Calculated properties

## beta-Ga2O3, gallium-site osmium, charge +2, spin 3/2, on the Ga site with 6 O at a mean 2.00 Å, about Cs symmetry, nucleus: Ga with 6 O at 1.90 to 2.19 Å, 3.14 Å from the atom with the most spin, mean of 2 alike
PBEsol on HSE06 geometries results
remark: the sign means little, as η is near 1
quadrupole coupling eQVzz/h of ⁶⁹Ga: -14.0 MHz

## wurtzite GaN, gallium-site silicon adjacent to gallium-site manganese, charge 0, spin 5/2, about Cs symmetry, nucleus: Ga with 4 N at 1.91 to 1.97 Å, 3.19 Å from the atom with the most spin, mean of 2 alike
PBEsol on HSE06 geometries results
quadrupole coupling eQVzz/h of ⁶⁹Ga: -10.2 MHz
net spin on the atom (in its Voronoi cell): 0.011 electrons

## wurtzite AlN, aluminum-site vacancy adjacent to aluminum-site gallium, charge 0, spin 3/2, about Cs symmetry, nucleus: Ga with 4 N at 1.92 to 1.95 Å, part of the defect, 3.75 Å from the atom with the most spin
PBEsol on HSE06 geometries results
quadrupole coupling eQVzz/h of ⁶⁹Ga: -7.89 MHz
net spin on the atom (in its Voronoi cell): 0.002 electrons

## 3C-SiC in F-43m, Ga on Si's site, 3C polytype, charge 0, spin 1/2, about C3v symmetry, nucleus: Ga with 4 C at 1.98 to 2.11 Å, part of the defect, 2.11 Å from the atom with the most spin
r2SCAN on HSE06 geometries results
quadrupole coupling eQVzz/h of ⁶⁹Ga: 38.4 MHz
net spin on the atom (in its Voronoi cell): 0.028 electrons